Simulation summary

Compound	Symmetry	System	Functional	Remark	Theoretical smallest direct gap [eV]	observed
Bi2GeTe4	R3m, rhombohedral	free-standing 2D crystal, layer number N = 1	HSE06	doubtful: the step to a band edge, which was taken from another method's bands, may not hold here	0.893	bulk Bi2GeTe4 (trigonal, R-3m): band gap = 0.19 eV